First-principles data

ordered Sb2Se0.5Te2.5 (Cm) by r2SCAN meta-GGA (remark: doubtful: it includes the strain energy of another functional's geometry) => formation enthalpy -0.09 eV per atom
AuNiSb2 (gold nickel antimonide) (P-3m1) by DFT (PBE) => formation enthalpy -0.17 eV per atom